Formula & Method & Remark & out-of-plane high-frequency dielectric constant of the film \\
\hline
P41212 SiO2(101), distorted by relaxation, on P63/mmc Ti(0001) & r²SCAN+rVV10 & this method missed its lab check & 2.26 \\
monoclinic ScAl3N4(010) on a monolayer WS2 substrate & r²SCAN+rVV10 & this method missed its lab check & 4.80 \\
trigonal La2O3(0001) on a face-centered cubic Rh(111) substrate & r²SCAN+rVV10 & this method missed its lab check & 4.42 \\
zircon-type ZrSiO4(110) on a body-centered cubic Mo(110) substrate & r²SCAN+rVV10 & this method missed its lab check & 3.83 \\
P42/nmc ZrO2(100), distorted by relaxation, on P42/mnm IrO2(100) & r²SCAN+rVV10 & this method missed its lab check & 5.26 \\
SiO2(001) (I-42d) (distorted by relaxation) on a cubic ZrN(100) substrate & r²SCAN+rVV10 & this method missed its lab check & 2.25 \\
trigonal Si3N4(10-10) on a cubic Ir(100) substrate, which rearranged & r²SCAN+rVV10 & this method missed its lab check & 4.07 \\
cubic La2O3(110) on a cubic Ir(100) substrate & r²SCAN+rVV10 & this method missed its lab check & 4.03 \\